{"compound": "interstitially incorporated Ti in amorphous Si₄O₅N₂", "system": "q = +3, ensemble mean over amorphous models, lowest-energy site in each", "method": "r²SCAN", "remark": "a learned potential made the glass", "Bader charge of Ti [e]": 1.90, "net spin moment [μB]": 1}
{"compound": "interstitially incorporated Ti in amorphous Mo₂C", "system": "initial guess: largest voids, structure relaxed, mean across sites", "method": "r²SCAN", "remark": "a learned potential made the glass", "Bader charge of Ti (at rest) [e]": 1.33, "Bader volume of Ti (at rest) [Å³]": 9.0, "magnetic moment of Ti (at rest) [μB]": 0, "distance from Ti to its nearest atom (at rest) [Å]": 2.09}
{"compound": "bare TiSi₂ (001) substrate (C54 phase)", "system": "Ti atom (bonded to 4 Br, and to 2 Si and 2 Ti of the surface) of intact adsorbed TiBr4, adsorbed at a surface density of 0.64 × 10¹⁴ per cm²", "method": "r2SCAN on r2SCAN+rVV10 geometries", "remark": "the thin slab distorts; the surface is metastable, as it has a lower form; partly dissociated, with a bond stretched by over 18%", "Bader charge of Ti (ground state) [e]": 1.38, "Bader charge of Ti (with the core hole, counting its charge) [e]": 1.01, "adsorbate's gain of Bader electrons with the core hole (which overstates the charge transfer)": 1.26}
{"compound": "hydroxylated anatase TiO₂(001) surface (4.7 terminal OH/nm²)", "system": "surface Ti atom (bonded to 6 O; 1.5 Å below the adsorbate-free surface's top heavy atom; one of 2 alike) beside intact adsorbed HfBr4, adsorbed at a surface density of 0.78 × 10¹⁴ per cm²", "method": "r2SCAN on r2SCAN+rVV10 geometries", "remark": "the real surface's full reconstruction is left out", "Bader charge of Ti (ground state) [e]": 2.34}
{"compound": "zircon-type hafnium orthosilicate", "system": "Ti–vacancy complex (Ti_Hf–V_Hf), charge -2, atom: Ti with 7 O at 1.83 to 2.16 Å, part of the defect", "method": "r²SCAN", "Bader charge of Ti (ground state) [e]": 2.37}